Calculated properties

Formula & Symmetry & Theory & Remark & Result \\
\hline
Ba2Zr2O5 & P4/mmm, #123 & DFT-r2SCAN & with most of the surface rearranged & elongation of the equilibrium shape 1; flatness of the equilibrium shape 1.27; share of the equilibrium shape on its main form of face 33 %; mean surface energy of the equilibrium shape 1.08 J/m²; formation energy of a 5 nm particle -3.094 eV per atom; sphericity of the equilibrium shape 0.93 \\
Ta28O33 & Amm2, #38 & DFT-r2SCAN & - & elongation of the equilibrium shape 1.23; flatness of the equilibrium shape 2.1; share of the equilibrium shape on its main form of face 53 %; mean surface energy of the equilibrium shape 1.01 J/m²; formation energy of a 5 nm particle -2.161 eV per atom; sphericity of the equilibrium shape 0.77 \\
Ti2BiO & I4/mmm, #139 & DFT-r2SCAN & - & elongation of the equilibrium shape 1; share of the equilibrium shape on its main form of face 72 % \\
Rb5Ag42 & P4/mmm, #123 & r2SCAN+rVV10 & - & elongation of the equilibrium shape 1; flatness of the equilibrium shape 6.53; share of the equilibrium shape on its main form of face 78 %; mean surface energy of the equilibrium shape 0.29 J/m²; formation energy of a 5 nm particle 0.118 eV per atom; sphericity of the equilibrium shape 0.54 \\
VW4O12 & Immm, #71 & DFT-r2SCAN & with most of the surface rearranged & elongation of the equilibrium shape 1.17; flatness of the equilibrium shape 1.32; share of the equilibrium shape on its main form of face 63 %; mean surface energy of the equilibrium shape 0.89 J/m²; formation energy of a 5 nm particle -2.159 eV per atom; sphericity of the equilibrium shape 0.91 \\
Bi4MgO8 & P-1, #2 & DFT-r2SCAN & - & elongation of the equilibrium shape 1.4; flatness of the equilibrium shape 1.22; share of the equilibrium shape on its main form of face 32 %; mean surface energy of the equilibrium shape 0.42 J/m²; formation energy of a 5 nm particle -1.324 eV per atom \\
Ra2BaLaPd4 & P21/m & DFT-r2SCAN & - & elongation of the equilibrium shape 1.06; flatness of the equilibrium shape 2.25; share of the equilibrium shape on its main form of face 51 %; formation energy of a 5 nm particle -0.486 eV per atom; sphericity of the equilibrium shape 0.80 \\
CsCuTeS7 & P-1, #2 & r2SCAN+rVV10 & - & elongation of the equilibrium shape 1.25; flatness of the equilibrium shape 1.19; share of the equilibrium shape on its main form of face 31 %; mean surface energy of the equilibrium shape 0.15 J/m²; formation energy of a 5 nm particle -0.229 eV per atom; sphericity of the equilibrium shape 0.88 \\
5H-BaIrO3 & C2/m & DFT-r2SCAN & - & elongation of the equilibrium shape 1.19; flatness of the equilibrium shape 1.01; share of the equilibrium shape on its main form of face 35 %; mean surface energy of the equilibrium shape 0.92 J/m²; formation energy of a 5 nm particle -1.690 eV per atom; sphericity of the equilibrium shape 0.93 \\
DyOCl & R-3m, #166 & DFT-r2SCAN & - & elongation of the equilibrium shape 1; share of the equilibrium shape on its main form of face 92 %; share of the equilibrium shape on {001} 92 % \\
ScPd4Cd3 & I4/mmm, #139 & DFT-r2SCAN & - & elongation of the equilibrium shape 1; flatness of the equilibrium shape 1.05; mean surface energy of the equilibrium shape 1.24 J/m²; formation energy of a 5 nm particle -0.449 eV per atom; sphericity of the equilibrium shape 0.95; share of the equilibrium shape on {001} 6 % \\
Zn2FeAl3O8 & R-3m & r2SCAN+U & - & elongation of the equilibrium shape 1.01; flatness of the equilibrium shape 1; mean surface energy of the equilibrium shape 1.50 J/m²; formation energy of a 5 nm particle -2.522 eV per atom \\
La2ScZrN4 & P-3m1, #164 & DFT-r2SCAN & - & elongation of the equilibrium shape 1.42; flatness of the equilibrium shape 1; share of the equilibrium shape on its main form of face 47 %; mean surface energy of the equilibrium shape 1.25 J/m²; formation energy of a 5 nm particle -1.584 eV per atom; sphericity of the equilibrium shape 0.92 \\
Ho6AsP4 & Cmcm, #63 & DFT-r2SCAN & - & elongation of the equilibrium shape 1.04; flatness of the equilibrium shape 1.03; share of the equilibrium shape on its main form of face 49 %; mean surface energy of the equilibrium shape 0.99 J/m²; formation energy of a 5 nm particle -1.493 eV per atom; sphericity of the equilibrium shape 0.87 \\
Sc8InSe6S6 & C2/m, #12 & DFT-r2SCAN & - & elongation of the equilibrium shape 1.14; flatness of the equilibrium shape 1.15; share of the equilibrium shape on its main form of face 35 %; mean surface energy of the equilibrium shape 0.40 J/m²; formation energy of a 5 nm particle -1.829 eV per atom \\
Sc7PbB12Bi & P3m1 & r2SCAN+rVV10 & - & elongation of the equilibrium shape 1; flatness of the equilibrium shape 9.86; share of the equilibrium shape on its main form of face 84 %; mean surface energy of the equilibrium shape 0.60 J/m² \\
V3O7 & I4/mmm & DFT-r2SCAN & - & elongation of the equilibrium shape 2.37; flatness of the equilibrium shape 1; share of the equilibrium shape on its main form of face 81 %; mean surface energy of the equilibrium shape 0.48 J/m²; formation energy of a 5 nm particle -2.473 eV per atom \\
AgCu2SbS4 & I-42m, #121 & r2SCAN+rVV10 & - & elongation of the equilibrium shape 1; flatness of the equilibrium shape 1.04; share of the equilibrium shape on its main form of face 23 %; mean surface energy of the equilibrium shape 0.50 J/m²; formation energy of a 5 nm particle -0.176 eV per atom; sphericity of the equilibrium shape 0.97 \\
KLaCo3Ge3 & P4/nmm, #129 & r2SCAN+rVV10 & - & elongation of the equilibrium shape 1; flatness of the equilibrium shape 7.76; share of the equilibrium shape on its main form of face 79 %; mean surface energy of the equilibrium shape 0.35 J/m²; formation energy of a 5 nm particle -0.235 eV per atom; sphericity of the equilibrium shape 0.51 \\
Ba5Nb5O14 & P2/m, #10 & DFT-r2SCAN & - & elongation of the equilibrium shape 1.02; flatness of the equilibrium shape 1.09; share of the equilibrium shape on its main form of face 16 %; mean surface energy of the equilibrium shape 1.24 J/m²; formation energy of a 5 nm particle -2.828 eV per atom; sphericity of the equilibrium shape 0.94 \\
Ba5YO6 & C2/m, #12 & r2SCAN+rVV10 & - & elongation of the equilibrium shape 1.03; flatness of the equilibrium shape 1.09; share of the equilibrium shape on its main form of face 58 %; mean surface energy of the equilibrium shape 0.56 J/m²; formation energy of a 5 nm particle -2.839 eV per atom; sphericity of the equilibrium shape 0.86 \\
KSr2Ni5Ge5 & Amm2 & r2SCAN+rVV10 & - & elongation of the equilibrium shape 1.11; flatness of the equilibrium shape 1.83; share of the equilibrium shape on its main form of face 38 %; mean surface energy of the equilibrium shape 0.86 J/m²; formation energy of a 5 nm particle -0.214 eV per atom; sphericity of the equilibrium shape 0.87 \\
ordered Mg0.125Zn0.875Se & F-43m, #216 & r2SCAN+rVV10 & - & elongation of the equilibrium shape 1; flatness of the equilibrium shape 1; share of the equilibrium shape on its main form of face 96 %; mean surface energy of the equilibrium shape 0.57 J/m²; formation energy of a 5 nm particle -0.791 eV per atom; sphericity of the equilibrium shape 0.92 \\
AlZr3GeSiSe3 & P-4m2, #115 & DFT-r2SCAN & - & elongation of the equilibrium shape 1; flatness of the equilibrium shape 4.63; share of the equilibrium shape on its main form of face 68 %; mean surface energy of the equilibrium shape 0.58 J/m²; formation energy of a 5 nm particle -1.030 eV per atom; sphericity of the equilibrium shape 0.64 \\